{"formula": "O7 Pb2 Rb2 Sn2", "sg": "P-3, #147", "xc": "PBEsol", "remark": "doubtful", "hole effective mass m_h* harmonically averaged over directions [m_e]": 3.256}
{"formula": "ordered In0.25Ga0.75Se", "sg": "P3m1, #156", "case": "Pb_Ga defect (site 3 of 3), 1-in-12 replacement", "xc": "PBE+D3(BJ)", "unit-cell parameter a [Å]": 3.883, "c-axis lattice parameter [Å]": 16.06, "⟨d⟩ from the doped site to its 4 NNs [Å]": 2.771, "relative variation of the volume per atom [%]": 2.267}
{"formula": "Al2 In1 Sb3", "sg": "I-4m2, #119", "case": "(100) face, slab thickness = 4.4 Å", "xc": "r2SCAN", "E_surf [J/m^2]": 0.48}
{"formula": "ZnSe (zinc selenide)", "case": "(110) face, slab thickness = 10.0 Å", "expt.": "bulk ZnSe (zincblende, F-43m): band gap = 2.7 eV (298 K)", "xc": "PBEsol", "calculated bandgap energy [eV]": 1.79}
{"formula": "Pb3 S2 Se1", "sg": "P-3m1, #164", "xc": "PBEsol", "frequency of the lowest Γ-point optical mode (negative values denote imaginary frequencies) [1/cm]": 45.40}
{"formula": "MoW3S8", "sg": "Imm2", "case": "neutral W vacancy (site 1 of 2), 24-atom cell", "xc": "HSEsol", "remark": "doubtful: the moment doesn't fit the electron count, so bands are partly filled on this k-mesh", "calculated energy gap between occupied and unoccupied states [eV]": 0.000, "total spin magnetic moment of the cell [Bohr magnetons]": 1.529, "highest spin moment of any atom [Bohr magnetons]": 0.194}
{"formula": "Mg4CoNi", "sg": "C222", "xc": "PBEsol", "mean Co–neighbor distance (10 nearest neighbors) [Å]": 2.628}
{"formula": "tetragonal zirconium dioxide", "case": "(100) face, slab thickness = 5.4 Å", "expt.": "ZrO2 (tetragonal, P42/nmc): mean surface energy = 0.9 J/m² (powder, nanostructure, surface enthalpy, nanocrystalline, area from XRD crystallite size, oxide melt solution calorimetry)", "xc": "PBE", "remark": "doubtful: it includes the strain energy of another functional's geometry", "E_surf [J/m^2]": 1.54}
{"formula": "Ge2 Ni1 Ru1", "sg": "P2_1/m, #11", "case": "(001) face, slab thickness = 6.3 Å", "xc": "PBE", "D(E) averaged from about 0.2 eV below to about 0.2 eV above E_F [states/eV per atom]": 0.513}
{"formula": "zinc-blende CdTe", "sg": "F-43m", "case": "V substituting for Cd, 1 in 16", "xc": "PBEsol", "unit-cell parameter a [Å]": 6.485, "⟨d⟩ from the doped site to its 4 NNs [Å]": 2.666, "relative variation of the volume per atom [%]": -0.513}
{"formula": "Ca1 Cr4 Mg1 O8", "sg": "F-43m, #216", "xc": "rigid-ion Morse (force field)", "remark": "not the ground state", "average volume per atom [Å^3/atom]": 11.4}
{"formula": "ordered Ge1.5Si1.5N4", "sg": "C2, #5", "xc": "LDA", "average volume per atom [Å^3/atom]": 10.2}
{"formula": "Ir3 Sc1", "case": "(111)-oriented slab, roughly 9 Å in thickness, outermost Sc sites occupied by Li", "xc": "PBE", "vacuum work function [eV]": 4.73}
{"formula": "Ag2 Cu1 Sn1", "sg": "Pmn2_1, #31", "case": "(100) face, slab thickness = 9.2 Å", "xc": "PBEsol", "average nearest-neighbor distance [Å]": 2.772, "slab thickness between the outermost nuclei [Å]": 7.124, "shortest interatomic contact [Å]": 2.676}
{"formula": "ordered Cd0.5Hg0.5Se", "sg": "P3m1, #156", "case": "(11-20) face, slab thickness = 4.4 Å", "xc": "HSE06", "calculated bandgap energy [eV]": 2.53}
{"formula": "ordered Sn0.375Si0.625", "sg": "P-43m, #215", "case": "v_Si^0 defect (next to 4 Si), 32-site supercell", "xc": "r²SCAN+rVV10", "remark": "doubtful: the moment doesn't fit the electron count, so bands are partly filled on this k-mesh", "total spin magnetic moment of the cell [Bohr magnetons]": 0.650, "highest spin moment of any atom [Bohr magnetons]": 0.021}
{"formula": "Al2 As1 Ca1 Ga1", "sg": "P3m1, #156", "case": "(11-20) face, slab thickness = 4.2 Å", "xc": "PET-OMat-S (machine-learned potential)", "E_surf [J/m^2]": 0.65}
{"formula": "NbSe2 (niobium diselenide)", "sg": "P6_3/mmc, #194", "case": "2D form, 4L", "xc": "PBE+D3(BJ)", "remark": "doubtful", "vacuum work function [eV]": 5.57}
{"formula": "chalcopyrite magnesium silicon phosphide", "xc": "PBEsol", "modulus of rigidity (Hill average) [GPa]": 31.77, "polycrystalline Young's modulus (Hill) [GPa]": 83.55, "elastic stiffness c11 [GPa]": 123.2, "elastic stiffness c12 [GPa]": 54.18, "elastic stiffness c13 [GPa]": 65.13, "elastic stiffness c33 [GPa]": 78.16}
{"formula": "Hf1 S1 Se1", "sg": "Cm, #8", "case": "2D form, 2L", "xc": "r²SCAN+D3(BJ)", "EA [eV]": 5.04}
{"formula": "C1 O6 Si2", "sg": "C2, #5", "case": "Sb_Si defect, Sb doping level: 25%", "xc": "PBE+D4", "total spin magnetic moment of the cell [Bohr magnetons]": 1, "highest spin moment of any atom [Bohr magnetons]": 0.493}
{"formula": "ordered NbAs0.5P0.5", "sg": "Cm, #8", "xc": "PBE", "heat of formation [eV atom⁻¹]": -0.86}
{"formula": "NaLiSrGeS4", "sg": "I-4", "xc": "LDA", "remark": "doubtful: the cell and its end members may not have kept one structure", "ΔH_mix relative to Li2SrGeS4 (I-42m) and Na2SrGeS4 (I-42m) [meV per atom]": -7.094}
{"formula": "Al6 C3 S2 Se1", "case": "(10-10)-oriented slab, ~10 Å thick ({11-20} of the parent hexagonal lattice), outermost Al replaced by Sc", "xc": "SCAN", "E_vac − E_VBM [eV]": 3.46}
{"formula": "Hf1 Pt1 S2 Se2", "sg": "Pm, #6", "case": "2D form, 2L", "xc": "LDA (VWN)", "calculated lowest direct bandgap [eV]": 0.456}
{"formula": "Co1 Pt1", "sg": "Pmma, #51", "expt.": "Co1 Pt1 (CuAu type, P4/mmm): saturation moment per atom = 1 μB (0 K, ordered state)", "xc": "AM05", "magnetization M [μ_B/atom]": 1.15}
{"formula": "Mo1 S2 Se2 V1", "sg": "P-6m2, #187", "case": "S_Mo^0 defect, 24-atom supercell, elemental reference states", "xc": "MACE-MPA-0 (machine-learned potential)", "remark": "doubtful: it includes the strain energy of another functional's geometry", "formation energy E_f [eV]": 5.36}
{"formula": "ordered Hf0.25Ti0.75N", "sg": "Cmmm, #65", "case": "Zr_Ti defect (site 1 of 2), 1-in-12 replacement", "xc": "PBEsol", "D(E) averaged from about 0.4 eV below to about 0.4 eV above E_F [states/eV per atom]": 0.397}
{"formula": "Hf1 Ir3", "case": "(111)-oriented slab, roughly 9 Å in thickness, outermost Hf sites occupied by Ta", "xc": "PBEsol", "vacuum work function [eV]": 5.20}
{"formula": "c-boron arsenide", "case": "(110) face, slab thickness = 15.3 Å", "xc": "LDA", "EA [eV]": 4.90}
{"formula": "Al1 Mo3", "sg": "Immm, #71", "case": "(010) face, slab thickness = 8.8 Å", "xc": "LDA", "remark": "doubtful: it includes the strain energy of another functional's geometry", "E_surf [J/m^2]": 2.76}
{"formula": "CdBr2 (cadmium bromide)", "case": "Au_Cd defect in a sheet, 1-in-12 replacement", "xc": "PET-OMat-S (machine-learned potential)", "substitutional energy [eV]": 2.59}